Formula & Symmetry & Case & Theory & Remark & Result \\
\hline
saturated GaN(101̄0) with one Ga–NH₂ bond per topmost Ga and one N–H bond per topmost N & - & band of the Hf-N stretch of NH bonded to Ga and Hf (mixed with the Ga-N stretch of NH bonded to Ga and Hf; one mode per cell) at the reacting site after the step N-H* + HfCl4 → N-HfCl3* + HCl, supercell cross-section 1.0 nm² & r2SCAN+rVV10 & not checked against measurements; the product may have lower forms & infrared intensity (per cell, field normal to the surface) 48 km/mol \\
ZrHCl₃ + SiH₄ → ZrH₂Cl₂ + SiH₃Cl (gas-phase ligand exchange) & - & - & ωB97X-D3(BJ) & - & Zr-Cl distance (reacting bond in the first reactant) 2.31 Å; Zr-Cl Mayer bond order (reacting bond in the first reactant) 1.11; Hirshfeld charge on the Zr in the first reactant 0.64 e; Si-H distance (reacting bond in the second reactant) 1.48 Å; Si-H Mayer bond order (reacting bond in the second reactant) 0.96; Hirshfeld charge on the Si in the second reactant 0.29 e \\
gas-phase dissociation Se(NEtMe)2 → Se(NEtMe) + NEtMe & - & - & PBE0-D3(BJ)//ωB97X-D3(BJ) & not checked against measurements & bond dissociation energy at 0 K 1.66 eV \\
MeCpH* → MeCp* + H* on Rh(100) & - & MeCpH: 1-methylcyclopentadiene & rev-vdW-DF2 & not checked against measurements & reaction energy (each species adsorbed separately) -0.74 eV \\
bare monoclinic ZrO2(001) & - & ordered monolayer of the amine C18H39N (R-NH2 → RNH2*, R = octadecyl), 2.48 molecules per nm², 2 per cell & rev-vdW-DF2 & includes a rearrangement of the surface & number of gauche bonds in the tails 0 per cell; mean number of bonds to the surface 1 per molecule; mean bond length from the molecule's N to the surface's Zr 2.37 Å \\
fluorinated rutile SnO₂(110) (9.3 F/nm²) & - & top Sn atom (originally bonded to 5 O and 1 F) carrying 3 CF3COO (the surface has 3 F fewer), 1.29 nm^2 surface supercell & r2SCAN+rVV10 & a state may be metastable; sensitive to the slab's thickness & Bader charge of the Sn atom 2.59 e; total Bader charge of the ligands -1.97 e; outward displacement of the Sn atom 0.86 Å; length of the Sn atom's shortest bond to the surface 2.18 Å; number of the Sn atom's remaining bonds to the surface 4 \\
the gas-phase dissociative ionization e⁻ + Sn(OH)(iPr-amd) → Sn(OH) + iPr-amd⁺ (rearranged) + 2 e⁻ & - & iPr-amd: N,N'-diisopropylacetamidinato & r2SCAN-D4//ωB97X-D3(BJ) & not checked against measurements & thermochemical threshold energy at 0 K 9.14 eV \\
rutile TiO₂ & #136 & palladium atom occupying a titanium lattice site, charge +1, spin 1/2, about C1 symmetry, nucleus: O with 3 Ti at 1.92 to 2.05 Å, 2.76 Å from the atom with the most spin, mean of 2 alike & HSE & a lower, rearranged state exists & principal ¹⁷O hyperfine value (smallest in size) 0.57 MHz; principal ¹⁷O hyperfine value (middle in size) 0.66 MHz; principal ¹⁷O hyperfine value (largest in size) -9.92 MHz; core-polarization part of the isotropic ¹⁷O hyperfine coupling 2.81 MHz \\
amorphous In-Ga-Zn oxide (In:Ga:Zn = 2:3:1) & - & In atom (bonded to 6 O; 3.77 Å from the defect) at interstitial H (charge +1; as a hydroxyl; nearest metals Zn at 2.5 Å, In at 2.7 Å, Zn at 2.7 Å, In at 2.8 Å and Ga at 3.1 Å) & HSE06 on r2SCAN geometries & such values missed their lab check, which had only other elements; a learned potential made the glass; includes a lasting rearrangement of the glass & quadrupole coupling C_Q of ¹¹⁵In -257 MHz \\
non-crystalline In-Ga oxide of metal composition In:Ga = 1:5 & - & Ga atom (bonded to 4 O; 3.41 Å from the defect) at an O vacancy holding one H (charge -1; as H on metal; the missing O was bonded to 1 In and 2 Ga; nearest metals Ga at 1.8 Å, In at 2.1 Å, Ga at 2.1 Å, Ga at 3.4 Å and Ga at 3.6 Å) & r²SCAN & not checked against measurements; a learned potential made the glass; metals trap two of the electrons, and in HSE06 such forms are almost never as stable as charge +1; without the cell's charged background, about 0.2 eV higher per unit of positive charge; with the core hole its sign may differ & initial-state Ga 1s binding-energy shift (relative to its element's mean in the defect-free film) -0.54 eV; initial-state Ga 1s binding-energy shift (relative to the same atom without the defect) 0.19 eV \\
monoclinic HfO2 & P21/c & Pb on Hf's site, charge +1, spin 1/2, about C1 symmetry, nucleus: Hf with 7 O at 2.04 to 2.21 Å, 2.14 Å from the atom with the most spin & PBEsol on HSE06 geometries & - & net spin on the atom (in its Voronoi cell) -0.009 electrons \\
ordered Ga₀.₂₅Al₀.₇₅P & #215 & strontium atom occupying a gallium lattice site, ordered alloy, at the chemical-potential limit that minimizes the defect formation energy, μ_Sr = -2.39 eV and μ_Ga = -0.81 eV referenced to the elements & r2SCAN with HSE06 band edges & not converged with the cell's size; the defect may not keep this charge in a larger cell; not checked against measurements & formation energy with Fermi level at valence band top (charge +2) 3.39 eV \\
Mg3CdTe4 & P-43m & P on Cd's site, an ordered alloy & r2SCAN+rVV10 & - & distance from the P atom to its nearest neighbour, Mg (charge -1) 2.48 Å; displacement of the P atom from the lattice site (charge -1) 2.75 Å; distance from the P atom to its nearest neighbour, Mg (charge -2) 2.47 Å; displacement of the P atom from the lattice site (charge -2) 2.59 Å; distance from the P atom to its nearest neighbour, Mg (charge -3) 2.41 Å; displacement of the P atom from the lattice site (charge -3) 2.43 Å \\
ordered Hf₀.₅Zr₀.₅O₂ & #7 & yttrium atom occupying a hafnium lattice site adjacent to a fluorine atom occupying an oxygen lattice site, polar orthorhombic phase, Hf and Zr in alternate (001) planes, charge -2, on the O site with 2 Zr at 2.04 to 2.16 Å and 1 Hf at 2.13 Å, atom: Zr with 6 O at 2.09 to 2.53 Å and 1 F at 2.18 Å, 2.2 Å from the defect & PBEsol ΔSCF on r2SCAN geometries & such values missed their lab check, which had only other elements & core-level Zr 3d binding-energy shift (relative to the perfect crystal) -1.62 eV \\
non-crystalline In-Zn oxide of metal composition In:Zn = 1:2 & - & O atom (bonded to 1 In and 3 Zn; 3.31 Å from the defect) at interstitial H (charge +1; as a hydroxyl; nearest metals Zn at 2.2 Å, In at 2.5 Å, In at 2.7 Å, Zn at 2.8 Å and Zn at 2.9 Å) & LAK on r2SCAN geometries & such values missed their lab check; a learned potential made the glass & quadrupole coupling C_Q of ¹⁷O -1.56 MHz \\
rhombohedral perovskite LaAlO₃ & - & niobium atom occupying a lanthanum lattice site & r²SCAN & - & distance from the Nb atom to its nearest neighbour, O (charge +2) 2.02 Å; displacement of the Nb atom from the lattice site (charge +2) 0.54 Å; distance from the Nb atom to its nearest neighbour, O (charge +1) 2.09 Å; displacement of the Nb atom from the lattice site (charge +1) 0.77 Å; distance from the Nb atom to its nearest neighbour, O (charge 0) 2.11 Å; displacement of the Nb atom from the lattice site (charge 0) 0.75 Å \\